Simulation summary

1. Zn2Ta2O7 in Fd-3m, #227: GGA-PBE C44 64.30 GPa, VRH Poisson's ratio 0.284, longitudinal sound speed in the polycrystalline material 5.731 km/s, polycrystalline transverse sound velocity 3.150 km/s, θ_D^el 451.6 K
2. Fe in Fm-3m, #225: GGA-PBE (remark: doubtful) C44 241.7 GPa, VRH Poisson's ratio 0.251, longitudinal sound speed in the polycrystalline material 7.540 km/s, polycrystalline transverse sound velocity 4.349 km/s, θ_D^el 662.3 K; vs experimental value: Fe (Im-3m): Poisson's ratio 0.29 (Armco iron), longitudinal speed of sound 5950 m/s, or 5.95 km/s (293 K), transverse speed of sound 3230 m/s (from measured elastic properties), Debye temperature 453 K (calorimetric, fit to whole heat capacity curve)